Computed values

With RPBE//rev-vdW-DF2, we obtain for the reaction SiH2SiH2* → 2 SiH2* on Si-terminated tetragonal MoSi2(112) an activation barrier from the adsorbed reactant of 1.15 eV.

Calculations on the reaction MoH(Cp)* → MoH* + (Cp)* on Mo(110) with rev-vdW-DF2 (remark: this method missed its lab check) yield an activation barrier from the adsorbed reactant of 0.41 eV.

Calculations on the reaction Ru(acac)3* → Ru(acac)2* + acac* on Ru(0001) precovered with 3.8 NH per nm² (1.59 nm² cell, acac: acetylacetonate) with r2SCAN+rVV10//rev-vdW-DF2 (remark: the same calculation in rev-vdW-DF2 missed its lab check on clean surfaces' barriers; the barrier may be too high, as the path starts above the reactants' lowest state; DFT didn't follow the whole path) yield an activation barrier from the adsorbed reactant of 0.58 eV.

Calculations on *HCO → *CH + *O on the Co/Si-terminated CoSi2(110) facet with RPBE//rev-vdW-DF2 yield an activation barrier from the adsorbed reactant of 0.55 eV.

With RPBE//rev-vdW-DF2, we obtain for the reaction Pt(CH2)(CH3)(CO)2* → Pt(CH3)(CO)2* + CH2* on Si-terminated PtSi(011) (axes b < a < c) an activation barrier from the adsorbed reactant of 0.45 eV.

With r2SCAN+rVV10//rev-vdW-DF2, we obtain for the surface reaction Al(CH3CH(CH2)CH3)Cl(ads) → AlCl(ads) + CH3CH(CH2)CH3(ads) on aluminum-terminated RuAl(100) (remark: the same calculation in rev-vdW-DF2 missed its lab check) an activation barrier from the adsorbed reactant of 1.01 eV.

With r2SCAN+rVV10//rev-vdW-DF2, we obtain for IrH(PF3)* dissociation into IrH* and PF3* on the Al/Ir-terminated IrAl(110) surface (remark: the same calculation in rev-vdW-DF2 missed its lab check; only an estimate, as no saddle converged) an activation barrier from the adsorbed reactant of 1.00 eV.

With RPBE//rev-vdW-DF2, we obtain for AlH3(N(CH3)3)(ads) → AlH2(N(CH3)3)(ads) + H(ads) on Ir(111) (remark: it probably has a faster way to split) an activation barrier from the adsorbed reactant of 0.12 eV and an energy of the transition state relative to the gas-phase reactant of -3.21 eV.